monoclinic ZrO2 (P21/c), C on O's site next to Ge on Zr's site, charge -1, spin 1/2, on the O site with 4 Zr at a mean 2.21 Å, about C1 symmetry, nucleus: Zr with 6 O at 2.07 to 2.29 Å and 1 C at 2.50 Å, 2.5 Å from the atom with the most spin / PBEsol on HSE06 geometries (remark: this charge is never the stable one) / quadrupole interaction constant eQV_zz/h for zirconium-91 -26.0 MHz / Voronoi spin population of the atom 0.012 electrons